Computed values

Within PBEsol, a Ge substitutional on Al in tetragonal Ta2WAl in P4/mmm, tetragonal (1-in-8 replacement) is found to have a substitution energy E_sub of 0.04 eV.

Within r2SCAN, a Sn substitutional on Al (7-fold site) in orthorhombic SrCu2Al3 in Cmcm, orthorhombic (1-in-12 replacement) is found to have a N(E) within ~0.4 eV of E_F of 0.208 states/eV per atom.

Within PET-OMat-S (machine-learned potential), the (110) surface of Y3Co2Ni in P4/mmm (9.4 Å film) is found to have a surface energy per unit area of 1.13 J m⁻².

trigonal Cu6HfZr2As6 in P-31m, trigonal was studied in PBEsol, where its mean atomic volume equals 16.7 Å³ per atom.

tetragonal Ca5Pd4Au in P4/mmm, tetragonal was studied in PBEsol, where its lowest zone-centre optic mode frequency (negative when imaginary) equals 37.70 1/cm.

The (100) surface of Sc5GeSe5 in C2/m (17.1 Å film) was studied in r2SCAN+SOC (remark: doubtful: it includes the strain energy of another functional's geometry), where its surface energy per unit area equals 1.31 J m⁻².

Within rMS-RPBEl, tetragonal Fe8Si in I4/mmm, tetragonal is found to have a net magnetic moment μ of 0.95 μB/atom.

The (10-10) surface of BaMgAu in P-62m (7.0 Å film) was studied in PBEsol, where its WF equals 2.39 eV.